Q: What does PBEsol give for Al<sub>5</sub>P<sub>4</sub>As in Imm2 ([100] axis strained uniaxially by -3%)?
A: The a is 3.783 Å, the b is 19.51 Å, the lattice parameter c is 5.588 Å, the D<sub>calc</sub> is 2.688 g/cc, the average distance from each atom to its closest neighbor is 2.363 Å and the shortest bond length from As to its first coordination sphere is 2.415 Å.

Q: What does PBE give for TiSi2O6 in C2 (at 10 GPa)?
A: The a is 8.618 Å, the b is 4.577 Å, the lattice parameter c is 5.374 Å, the D<sub>calc</sub> is 3.134 g/cc, the average distance from each atom to its closest neighbor is 1.640 Å and the shortest bond length from O to its first coordination sphere is 1.614 Å.

Q: What does PBEsol give for Pd<sub>2</sub>TeSe<sub>3</sub> in P2<sub>1</sub> ((010) biaxial strain, ε = -2.25%)?
A: The a is 6.126 Å, the b is 6.445 Å, the lattice parameter c is 6.138 Å, the D<sub>calc</sub> is 7.915 g/cc, the average distance from each atom to its closest neighbor is 2.541 Å and the shortest bond length from Pd to its first coordination sphere is 2.500 Å.

Task: estimate the r2SCAN+D3(BJ) result for AlB3N3P in P3m1.
Answer: a 2.861 Å, lattice parameter c 14.81 Å, D<sub>calc</sub> 2.094 g/cc and average distance from each atom to its closest neighbor 1.664 Å

Task: estimate the PBE result for LaY4N5 in R-3m (+2% biaxial strain in the (0001) plane).
Answer: a 3.590 Å, lattice parameter c 42.89 Å, D<sub>calc</sub> 5.874 g/cc, average distance from each atom to its closest neighbor 2.508 Å, shortest bond length from La to its first coordination sphere 2.603 Å and d<sub>max</sub> from La to its first coordination shell 2.603 Å

Q: What does r²SCAN give for TaNbAsP in Pmm2?
A: The a is 3.384 Å, the b is 3.394 Å, the lattice parameter c is 11.60 Å, the D<sub>calc</sub> is 9.467 g/cc, the average distance from each atom to its closest neighbor is 2.562 Å and the shortest bond length from As to its first coordination sphere is 2.598 Å.

Task: estimate the PBE result for CuIn<sub>4</sub> in I4/mmm.
Answer: a 3.302 Å, lattice parameter c 21.65 Å, D<sub>calc</sub> 7.356 g/cc, average distance from each atom to its closest neighbor 3.045 Å, shortest bond length from Cu to its first coordination sphere 2.874 Å and d<sub>max</sub> from Cu to its first coordination shell 2.874 Å

Experimentally, Ti2Ga (B8_2 (Ni2In type), P63/mmc) at ambient pressure has a = 4.514 Å.
Q: What does LDA give for Ti<sub>2</sub>Ga in P6<sub>3</sub>/mmc (under 7.5 GPa)?
A: The a is 4.365 Å, the lattice parameter c is 5.212 Å, the D<sub>calc</sub> is 6.391 g/cc, the average distance from each atom to its closest neighbor is 2.549 Å, the shortest bond length from Ga to its first coordination sphere is 2.520 Å and the d<sub>max</sub> from Ga to its first coordination shell is 2.837 Å.

Task: estimate the PBE result for LiBiTi<sub>2</sub>O<sub>6</sub> in Pmm2.
Answer: a 3.720 Å, b 7.588 Å, lattice parameter c 4.876 Å, D<sub>calc</sub> 4.919 g/cc, average distance from each atom to its closest neighbor 1.918 Å and shortest bond length from Li to its first coordination sphere 1.985 Å

Q: What does PBE+D3(BJ) give for HfVSSe<sub>3</sub> in P3m1 ([1-100] axis strained uniaxially by +0.5%)?
A: The a is 3.540 Å, the lattice parameter c is 23.31 Å, the D<sub>calc</sub> is 6.561 g/cc, the average distance from each atom to its closest neighbor is 2.550 Å, the shortest bond length from Se to its first coordination sphere is 2.517 Å and the d<sub>max</sub> from Se to its first coordination shell is 2.640 Å.

Q: What does PBEsol give for LaLuCO in R3m ([0001] axis strained uniaxially by +1.5%)?
A: The a is 3.539 Å, the lattice parameter c is 17.86 Å, the D<sub>calc</sub> is 8.790 g/cc, the average distance from each atom to its closest neighbor is 2.443 Å, the shortest bond length from C to its first coordination sphere is 2.470 Å and the d<sub>max</sub> from C to its first coordination shell is 2.515 Å.

Q: What does r²SCAN give for WSiGe in P3<sub>2</sub>12 ([0001] axis strained uniaxially by +1.5%)?
A: The a is 4.668 Å, the lattice parameter c is 6.800 Å, the D<sub>calc</sub> is 11.04 g/cc, the average distance from each atom to its closest neighbor is 2.632 Å, the shortest bond length from W to its first coordination sphere is 2.634 Å and the d<sub>max</sub> from W to its first coordination shell is 2.731 Å.

Task: estimate the PBEsol result for NaLiCr<sub>2</sub>F<sub>8</sub> in Immm ((100) biaxial strain, ε = +1.6%).
Answer: a 6.022 Å, b 6.667 Å, lattice parameter c 7.263 Å, D<sub>calc</sub> 3.256 g/cc, average distance from each atom to its closest neighbor 1.937 Å and shortest bond length from Cr to its first coordination sphere 1.876 Å

Task: estimate the PBE result for TiMo in Cmmm.
Answer: a 3.178 Å, b 4.667 Å, lattice parameter c 4.300 Å, D<sub>calc</sub> 7.489 g/cc and average distance from each atom to its closest neighbor 2.673 Å

Task: estimate the PBE result for Nb<sub>2</sub>CSi in R-3m (under 10 GPa).
Answer: a 3.132 Å, lattice parameter c 19.20 Å, D<sub>calc</sub> 6.903 g/cc, average distance from each atom to its closest neighbor 2.298 Å, shortest bond length from Si to its first coordination sphere 2.706 Å and d<sub>max</sub> from Si to its first coordination shell 2.706 Å

Task: estimate the PBEsol result for Ti<sub>2</sub>Hf<sub>3</sub>Nb<sub>2</sub>C<sub>7</sub> in Imm2 (under 20 GPa).
Answer: a 3.100 Å, b 4.388 Å, lattice parameter c 21.65 Å, D<sub>calc</sub> 10.16 g/cc, average distance from each atom to its closest neighbor 2.165 Å and shortest bond length from Ti to its first coordination sphere 2.113 Å

Q: What does PBEsol give for CuGaSSe in P3m1 ([0001] axis strained uniaxially by -0.75%)?
A: The a is 3.861 Å, the lattice parameter c is 6.256 Å, the D<sub>calc</sub> is 5.023 g/cc, the average distance from each atom to its closest neighbor is 2.294 Å, the shortest bond length from Se to its first coordination sphere is 2.337 Å and the d<sub>max</sub> from Se to its first coordination shell is 2.341 Å.

Q: What does PBEsol give for TeMoSe<sub>6</sub> in P4/mmm (under 5 GPa)?
A: The a is 4.973 Å, the lattice parameter c is 10.02 Å, the D<sub>calc</sub> is 4.675 g/cc, the average distance from each atom to its closest neighbor is 2.441 Å and the average distance from the Se site to its 2 nearest neighbors is 2.492 Å.

Task: estimate the PBEsol result for Sn3SeTe2 in P-3m1.
Answer: a 4.371 Å, lattice parameter c 10.67 Å, D<sub>calc</sub> 6.495 g/cc and average distance from each atom to its closest neighbor 3.064 Å

Task: estimate the PBEsol result for Ti<sub>12</sub>In<sub>2</sub>TlSn in P-6m2.
Answer: a 5.839 Å, lattice parameter c 9.464 Å, D<sub>calc</sub> 6.697 g/cc, average distance from each atom to its closest neighbor 2.887 Å, shortest bond length from Sn to its first coordination sphere 2.902 Å and d<sub>max</sub> from Sn to its first coordination shell 2.920 Å

Task: estimate the PBEsol result for CoNiSi<sub>2</sub> in Pmn2<sub>1</sub> ((001) biaxial strain, ε = +1%).
Answer: a 3.154 Å, b 5.232 Å, lattice parameter c 5.680 Å, D<sub>calc</sub> 6.159 g/cc, average distance from each atom to its closest neighbor 2.263 Å and shortest bond length from Co to its first coordination sphere 2.276 Å

When Mg2NiH4 (C2/c) is measured, the density is 2.685 g/cm³.
Task: estimate the PBEsol result for Mg2NiH4 in Cmmm.
Answer: a 6.126 Å, b 6.361 Å, lattice parameter c 6.484 Å, D<sub>calc</sub> 2.927 g/cc and average distance from each atom to its closest neighbor 1.727 Å

Task: estimate the PBE result for Sn2HfGeN4 in Cm (+1.5% uniaxial strain along [100]).
Answer: a 9.674 Å, b 5.883 Å, lattice parameter c 5.328 Å, D<sub>calc</sub> 7.089 g/cc, average distance from each atom to its closest neighbor 2.000 Å and shortest bond length from Hf to its first coordination sphere 2.035 Å

Q: What does PBE give for Ba2Mg17Co4 in I-42m?
A: The a is 9.967 Å and the lattice parameter c is 9.987 Å.